DFT results

formula  space group  case  method  result
BaVZnF6  #149  -  WC  E_form -2.98 eV/atom
Mg2HgZn2Se5  R3m  on the lattice of Mg2HgZn2S5  DFT (r2SCAN)  mean nearest-neighbour distance 2.404 Å; average distance from the Se site to its 4 nearest neighbors 2.431 Å